Task: estimate the DFT-PBEsol result for MgZn2Se3 [I-4m2] (-3% biaxial strain in the (001) plane).
Answer: calculated smallest direct gap 1.567 eV

Q: What does DFT-HSE06 give for TaNbSi3C5 [P3m1] (at 4.5 GPa) (remark: doubtful: the average over energy may be far from the value at the Fermi level itself, and can even change the other way)?
A: The density of states within about 0.2 eV of the Fermi level is 0.255 states/eV per atom.